DFT results

trigonal ZrHf2SSe5 (P3m1, No. 156), +1.5% (0001) biaxial strain, out-of-plane dimension fixed | PBE+D3(BJ) | strain energy 4.664 meV/atom | mean in-plane normal stress in the tension-positive convention 2.082 GPa
monoclinic Ni3PtGe4 (Pm, No. 6), +4.5% (001) biaxial strain, out-of-plane dimension fixed | PET-OMat-S (machine-learned potential) | strain energy 50.34 meV/atom | mean in-plane normal stress in the tension-positive convention 11.02 GPa
trigonal ordered WS0.75Se1.25 (P3m1, No. 156), (0001)-plane biaxial strain: +2% | PET-MAD-S 1.6+D3(BJ) (machine-learned potential) | strain energy 12.38 meV/atom | mean in-plane normal stress in the tension-positive convention 4.934 GPa
rhombohedral ordered In1.5Al0.5O3 (R3, No. 146), (11-20)-plane biaxial strain: +0.5% | MACE-MPA-0 (machine-learned potential) | strain energy 0.498 meV/atom | mean in-plane normal stress in the tension-positive convention 1.317 GPa
zinc-blende InAs (F-43m), -3% biaxial strain in the (001) plane | SCAN | strain energy 14.53 meV/atom | mean in-plane normal stress in the tension-positive convention -2.679 GPa
orthorhombic Mg2AsO5 (Pnnm, No. 58), uniaxial strain ε = -1% along [010] | PBEsol | strain energy 0.417 meV/atom | uniaxial stress σ (positive in tension) -0.739 GPa
Ti2TaNbN4 (R3m), -0.8% biaxial strain in the (0001) plane | PET-OMAD-S (machine-learned potential) | strain energy 1.498 meV/atom | mean in-plane normal stress in the tension-positive convention -3.093 GPa
CeRu2Si2 (I4/mmm), -1.5% biaxial strain in the (001) plane | SevenNet-0 (machine-learned potential) | strain energy 6.197 meV/atom | mean in-plane normal stress in the tension-positive convention -3.923 GPa
monoclinic ordered Zr0.25Ti0.75O2 (Pm, No. 6), uniaxial strain ε = +2% along [100] | PET-OMat-S (machine-learned potential) | strain energy 0.977 meV/atom | uniaxial stress σ (positive in tension) 0.925 GPa
orthorhombic HgCd2S3 (Imm2, No. 44), -2.25% (001) biaxial strain, out-of-plane dimension fixed | Stillinger-Weber (force field) | strain energy 11.90 meV/atom | mean in-plane normal stress in the tension-positive convention -3.544 GPa
tetragonal ordered CdS0.5Te0.5 (P-4m2, No. 115), (110)-plane biaxial strain: +0.5% | LDA | strain energy 0.182 meV/atom | mean in-plane normal stress in the tension-positive convention 0.205 GPa
rhombohedral VWTiC2 (R3m, No. 160), (0001)-plane biaxial strain: +3.6% | PET-MAD-S 1.6 (machine-learned potential) | strain energy 37.00 meV/atom | mean in-plane normal stress in the tension-positive convention 14.53 GPa
monoclinic Ta3Al3N8 (Pm, No. 6), (001)-plane biaxial strain: -0.75% | PBEsol | strain energy 1.110 meV/atom | mean in-plane normal stress in the tension-positive convention -1.704 GPa
kesterite-type copper zinc tin sulphide, uniaxial [001] strain of -2.25%, laterally clamped | SevenNet-0 (machine-learned potential) | strain energy 2.779 meV/atom | uniaxial stress σ (positive in tension) -1.955 GPa
hexagonal zinc telluride (ZnTe) (P6_3mc, No. 186), uniaxial strain ε = +1% along [0001] | PBEsol | strain energy 0.604 meV/atom | uniaxial stress σ (positive in tension) 0.847 GPa
FeTi2S4 (C2/m), +1% biaxial strain in the (001) plane | LDA | strain energy 2.510 meV/atom | mean in-plane normal stress in the tension-positive convention 2.792 GPa
rock-salt TiN (Fm-3m), +3% biaxial strain in the (110) plane | PET-OMAD-S (machine-learned potential) | strain energy 26.58 meV/atom | mean in-plane normal stress in the tension-positive convention 14.23 GPa
orthorhombic AlGa2As3 (Imm2, No. 44), +1.6% (001) biaxial strain, out-of-plane dimension fixed | GFN1-xTB (tight binding) | strain energy 4.400 meV/atom | mean in-plane normal stress in the tension-positive convention 1.811 GPa
tetragonal Al5CuNbTi (P4/mmm, No. 123), +2% (001) biaxial strain, out-of-plane dimension fixed | PET-MAD-S 1.6 (machine-learned potential) | strain energy 10.73 meV/atom | mean in-plane normal stress in the tension-positive convention 5.360 GPa
GeSiO4 (P321), +2% uniaxial strain along [0001] | PET-MAD-S 1.6+D3(BJ) (machine-learned potential) | strain energy 3.809 meV/atom | uniaxial stress σ (positive in tension) 3.749 GPa
zincblende gallium mononitride (F-43m, No. 216), (110)-plane biaxial strain: +2% | PET-OMAD-S (machine-learned potential) | strain energy 10.51 meV/atom | mean in-plane normal stress in the tension-positive convention 7.250 GPa
rhombohedral PdCo (R-3m, No. 166), uniaxial strain ε = -0.5% along [0001] | MEAM (force field) | strain energy 0.329 meV/atom | uniaxial stress σ (positive in tension) -1.595 GPa
MnPTe3, sheet, -1.5% biaxial strain in its plane | LDA (remark: doubtful) | strain energy 5.316 meV/atom
rhombohedral ordered Zn0.5Hg0.5Te (R3m, No. 160), (0001)-plane biaxial strain: +1% | PBE | strain energy 1.198 meV/atom | mean in-plane normal stress in the tension-positive convention 0.712 GPa